Task: estimate the AM05 result for orthorhombic titanium monoboride (Pnma) (-1.6% biaxial strain in the (001) plane).
Answer: electronic density of states near the Fermi level (within about 0.2 eV) 0.494 states/eV per atom

Q: What does GGA-PBE give for PtNi4Al5 (P4/mmm)?
A: The electronic density of states near the Fermi level (within about 0.2 eV) is 0.429 states/eV per atom.

Task: estimate the GGA-PBEsol result for hexagonal ordered Hf0.5Zr0.5N (P-6m2).
Answer: electronic density of states near the Fermi level (within about 0.2 eV) 0.248 states/eV per atom

Task: estimate the LDA result for tetragonal SrSnPb2 (P4/mmm) (at 0.5 GPa) (remark: doubtful).
Answer: electronic density of states near the Fermi level (within about 0.2 eV) 0.399 states/eV per atom and mean Fermi velocity ⟨vF⟩ 4.664 10⁵ m/s